Computed values

With HSE06, we obtain for Ir on the Zr site in monoclinic zirconium dioxide (charge -2, spin 1/2, about C1 symmetry, nucleus: Zr with 7 O at 2.03 to 2.29 Å, 3.81 Å from the atom with the most spin) (remark: this charge is never the stable one) a spin density integrated over the atom's Voronoi cell of 0.004 electrons and an atomic d spin population ρd (PAW sphere) of 0.003 electrons.

Calculations on C on O's site next to W on Hf's site in monoclinic HfO2 (P21/c) (charge +1, spin 1/2, on the O site with 4 Hf at a mean 2.20 Å, about C1 symmetry, nucleus: W with 6 O at 1.89 to 2.25 Å and 1 C at 1.91 Å, part of the defect, 1.91 Å from the atom with the most spin) with r2SCAN on HSE06 geometries (remark: this charge is never the stable one) yield a spin density integrated over the atom's Voronoi cell of -0.008 electrons.

With HSE06, we obtain for Al on Si's site next to interstitial F in 4H-SiC (P63mc) (4H polytype, charge -1, spin 1/2, on the hexagonal site of Si, about C1 symmetry, nucleus: Si with 4 C at 1.83 to 1.89 Å, 1.83 Å from the atom with the most spin, mean of 2 alike) (remark: this charge is never the stable one) a spin density integrated over the atom's Voronoi cell of 0.011 electrons, a s-orbital spin population in the atom's PAW sphere of -0.003 electrons, an integrated p spin density inside the atomic PAW sphere of -0.006 electrons and an atomic d spin population ρd (PAW sphere) of 0.013 electrons.

With PBEsol on HSE06 geometries, we obtain for a complex of Hf on the Al site and Si on the Al site in α-aluminum oxide (charge +1, spin 1/2, about C3 symmetry, nucleus: Al with 6 O at 1.81 to 2.01 Å, 3.8 Å from the atom with the most spin, mean of 3 alike) (remark: this charge is never the stable one) a spin density integrated over the atom's Voronoi cell of 0.004 electrons.

With PBEsol on HSE06 geometries, we obtain for W on Ga's site in zinc-blende GaAs (F-43m) (charge 0, spin 1/2, about D2d symmetry, nucleus: W with 4 As at 2.45 Å, part of the defect and with the most spin) (remark: the ground state is unsure) a spin density integrated over the atom's Voronoi cell of 0.712 electrons.

With DD-PBE0 on HSE06 geometries, we obtain for a complex of C on the N site and Mg on the Si site in β-silicon nitride (charge 0, spin 1/2, on the N site with 3 Si at a mean 1.73 Å, about C1 symmetry, nucleus: Si with 4 N at 1.63 to 1.99 Å, 2.9 Å from the atom with the most spin) a spin density integrated over the atom's Voronoi cell of 0.020 electrons.

With PBEsol on HSE06 geometries, we obtain for a complex of an Au substitutional and a S substitutional in diamond cubic silicon (charge +1, spin 1, about C3v symmetry, nucleus: Si with 4 Si at 2.34 to 2.36 Å, 3.85 Å from the atom with the most spin, mean of 6 alike) (remark: the ground state is unsure) a spin density integrated over the atom's Voronoi cell of 0.045 electrons.

With r2SCAN on HSE06 geometries, we obtain for a complex of Hf on the Al site and a native N interstitial in 2H-aluminum nitride (charge +1, spin 1/2, about C1 symmetry, nucleus: Hf with 6 N at 2.02 to 2.68 Å, part of the defect, 2.05 Å from the atom with the most spin) a spin density integrated over the atom's Voronoi cell of -0.012 electrons.

Calculations on Al on Y's site next to N on O's site in cubic Y2O3 (Ia-3) (charge 0, spin 1/2, on the Y site with 6 O at a mean 2.28 Å, about C1 symmetry, nucleus: O with 4 Y at 2.22 to 2.31 Å, 4.69 Å from the atom with the most spin) with r2SCAN on HSE06 geometries yield a spin density integrated over the atom's Voronoi cell of 0.009 electrons.

Calculations on Ti on Hf's site next to interstitial H in HfZrO4 (Pc) (polar orthorhombic phase, Hf and Zr in alternate (001) planes, charge 0, spin 1/2, about C1 symmetry, nucleus: Hf with 7 O at 2.02 to 2.26 Å, 3.99 Å from the atom with the most spin) with HSE06 yield a spin density integrated over the atom's Voronoi cell of 0.001 electrons and an atomic d spin population ρd (PAW sphere) of 0.001 electrons.

Calculations on a complex of Ti on the Hf site and a Hf-site vacancy in hafnium orthosilicate (#141) (charge -1, spin 1/2, about C1 symmetry, nucleus: Ti with 7 O at 1.81 to 2.15 Å, part of the defect, 4.0 Å from the atom with the most spin) with r2SCAN on HSE06 geometries (remark: this charge is never the stable one) yield a spin density integrated over the atom's Voronoi cell of -0.001 electrons.

With DD-PBE0 on HSE06 geometries, we obtain for a complex of Fe on the Ga site and Zr on the Ga site in β-gallium(III) oxide (charge +1, spin 5/2, on the Ga site with 6 O at a mean 2.00 Å and the Ga site with 6 O at a mean 2.00 Å, about C1 symmetry, nucleus: Fe with 6 O at 1.92 to 2.18 Å, part of the defect and with the most spin) a spin density integrated over the atom's Voronoi cell of 4.316 electrons.

Calculations on In on Sn's site next to N on O's site in rutile SnO2 (P42/mnm) (charge +3, spin 1/2, about C1 symmetry, nucleus: Sn with 6 O at 2.02 to 2.35 Å, 3.38 Å from the atom with the most spin) with PBEsol on HSE06 geometries yield a spin density integrated over the atom's Voronoi cell of 0.003 electrons.

With r2SCAN on HSE06 geometries, we obtain for a complex of Al on the La site and Y on the La site in hexagonal lanthana (#164) (charge +1, spin 1/2, about C1 symmetry, nucleus: La with 7 O at 2.37 to 2.87 Å, 2.58 Å from the atom with the most spin) (remark: a lower, rearranged state exists) a spin density integrated over the atom's Voronoi cell of -0.006 electrons.

With HSE06, we obtain for a W substitutional in diamond-cubic germanium (#227) (at the measured lattice, charge -1, spin 1/2, about D2d symmetry, nucleus: Ge with 4 Ge at 2.45 Å, 8.01 Å from the atom with the most spin, mean of 4 alike) a spin density integrated over the atom's Voronoi cell of 0.002 electrons.

With r2SCAN on HSE06 geometries, we obtain for As on the Ga site in zinc blende gallium(III) phosphide (#216) (charge -1, spin 1/2, about C3v symmetry, nucleus: P with 4 Ga at 2.36 Å, 5.91 Å from the atom with the most spin, mean of 6 alike) a spin density integrated over the atom's Voronoi cell of 0.006 electrons.

Calculations on a complex of a B substitutional and a native C interstitial in carbon (#227) (charge 0, spin 1/2, about Cs symmetry, nucleus: C with 4 C at 1.35 to 1.54 Å, 1.35 Å from the atom with the most spin) with r2SCAN on HSE06 geometries yield a spin density integrated over the atom's Voronoi cell of -0.007 electrons.